Simulation summary

Task: estimate the r2SCAN result for Ca8Mg2Ag in C2/m.
Answer: interband imaginary permittivity ε″ at 0.5 eV 77, interband imaginary permittivity ε″ at 0.75 eV 34, interband imaginary permittivity ε″ at 1 eV 20, interband imaginary permittivity ε″ at 1.25 eV 13, interband imaginary permittivity ε″ at 1.5 eV 7.7 and interband imaginary permittivity ε″ at 2 eV 4.8

Task: estimate the r2SCAN+U+rVV10 result for MoOF in P3m1.
Answer: energy above the convex hull 191 meV atom⁻¹ and crystal density 5.71 g/cm^3